Computed values

We ran DFT (PBEsol) on the band of the O-H stretch of OH bonded to Si (one mode per cell) at the reacting site after the step O-HfCl3* + glycol → O-HfCl2(OCH2CH2OH)* + HCl (earlier: HfCl4 binds at O-H and loses Cl as HCl) on α-cristobalite SiO2(101) with 4.9 single silanols per nm² (1.6 nm² cell) (remark: not checked against measurements; another conformer than in r2SCAN+rVV10; the product may have lower forms) and found that its infrared intensity per cell for polarization perpendicular to the surface is 4.2 km/mol. We ran rev-vdW-DF2 on the band of the Si-N stretch of NH2 bonded to Si (mixed with the motion of the slab's own bonds; the higher in wavenumber of 2 such; 2 modes per cell) at the reacting site after the step N-HfCl(NH2)2* + NH3 → N-Hf(NH2)3* + HCl (earlier: HfCl4 binds at N-H and loses Cl as HCl, then NH3 replaces the grafted group's Cl with NH2, releasing HCl (twice)) on (0001) face of beta-Si3N4 carrying 6.0 NH2 sites and 6.0 NH sites per nm² (supercell cross-section 1.5 nm²) (remark: not checked against measurements; the product may have lower forms; less sure, as it couples to atoms that were held) and found that its infrared intensity per cell for polarization perpendicular to the surface is 92 km/mol. When the band of the antisymmetric C-H stretch of CH3 bonded to Si (6 modes per cell) at the reacting site after the step SiMe3(NMe2) → SiMe3* + NMe2* on clean Si(100)-p(2×2) with buckled dimers (supercell cross-section 1.2 nm²) is calculated with DFT (PBEsol) (remark: not checked against measurements; the product may have lower forms), the infrared intensity per cell for polarization perpendicular to the surface is 6.7 km/mol.